Calculations on Fr2RbScBr6 [Fm-3m] with r2SCAN+rVV10 yield a Fr-site Vzz of 0.00 ×10²¹ V/m², a Rb-site Vzz of 0.00 ×10²¹ V/m², a Sc-site Vzz of 0.00 ×10²¹ V/m², a Br-site Vzz of 9.79 ×10²¹ V/m², a ηQ(Br) of 0.00 and a Br NQCC (absolute value) of 73.1 MHz.

With r²SCAN, we obtain for V5Mn4Rh [P4/mmm] a net spin moment of 0.04 μB/atom.

With r²SCAN, we obtain for ScMgCu2Ga2 [P-3m1] a wavelength of the dip in R(λ) of 490 nm and a reflectivity at the bottom of the spectral dip of 42 %.

With r2SCAN+rVV10, we obtain for C20H16N2O8 [P-1] an electron DOS mass mde of 3.8 m₀, an effective conduction band density of states (300 K) of 1.8e+20 per cm³, an energy offset of the second conduction band from the first of 1.27 eV, a mh* of 11 m₀, a valence band DOS mass of 7.7 m₀ and a valence-band effective DOS at 300 K of 5.4e+20 per cm³.